First-principles data

## tetragonal Nb2N (I41/amd, no. 141)
rSCAN results
remark: doubtful: it includes the strain energy of another functional's geometry
formation energy: -1.00 eV/atom
experimental value: Nb2N (phase not stated): formation enthalpy -246.9 kJ/mol (298 K)

## tetragonal Ti2Ru3Ni2Al3 (P4mm, no. 99)
r2SCAN+rVV10 results
remark: doubtful: it includes the strain energy of another functional's geometry
formation energy: -0.73 eV/atom

## BaPt2P (I41/amd), +3% biaxial strain in the (110) plane
r2SCAN+SOC results
density of states within about 0.2 eV of the Fermi level: 0.319 states/eV per atom

## orthorhombic TiSn2 (Fddd, no. 70)
BLYP results
density of states within about 0.4 eV of the Fermi level: 0.749 states/eV per atom

## Ta6W5Co (Immm)
DFT-r2SCAN results
elastic Debye temperature: 318.5 K

## monoclinic Na2Se5 (C2/m, no. 12)
DFT-r2SCAN results
mean electron effective mass: 0.26 m_e

## triclinic C38H40Cl6N6O2S2 (P-1, no. 2), at 2 GPa
rVV10 results
longest distance from Cl to its first shell of neighbours: 1.786 Å
change in volume: -10.01 %

## tetragonal HgZr2Mo (P4/mmm, no. 123)
PBEsol+SOC results
remark: doubtful: it includes the strain energy of another functional's geometry
formation energy: -0.23 eV/atom

## trigonal Hg2ZnTe3 (P-3m1, no. 164)
PBEsol+D3(BJ) results
density of states within about 0.2 eV of the Fermi level: 0.467 states/eV per atom

## trigonal Cu2FeAlO4 (P312, no. 149)
MACE-MPA-0 (machine-learned potential) results
shear modulus (Hill average): 52.84 GPa
Young's modulus (Hill average): 138.1 GPa
highest zone-centre vibration of the computed cell: 686.9 cm⁻¹
energy relative to the P-3m1 order: 4.972 meV/atom
Poisson's ratio (Hill average): 0.306
longitudinal speed of sound in a polycrystal: 6.117 km/s

## tetragonal BaPbTa2O6 (P4/mmm, no. 123)
DFT-r2SCAN results
density: 9.829 g/cm³
mean distance to the nearest neighbour: 2.206 Å
lattice constant a: 4.073 Å
lattice constant c: 8.172 Å
mean distance from the Pb site to its 12 nearest neighbours: 2.884 Å

## monoclinic SrBi2O4 (C2/m, no. 12)
rev-vdW-DF2 results
calculated band gap: 2.47 eV